{"formula": "Cu4ZrTe4", "sg": "I-42m", "xc": "r2SCAN+rVV10", "ρ_calc [g/cm^3]": 6.47, "energy relative to the most stable decomposition products [meV per atom]": 58, "crystal binding energy relative to isolated atoms [eV atom⁻¹]": 3.97}